Simulation summary

[r²SCAN + Kubo-Greenwood on PBEsol geometries] CoSi2 [Fm-3m], randomly placed Si vacancies, 5.8 per 100 lattice sites, or 9% of the Si sites, atoms at rest, averaged over directions (remark: not checked against measurements): residual resistivity = 117 μΩ cm, residual resistivity per defect concentration = 20 μΩ cm per % of sites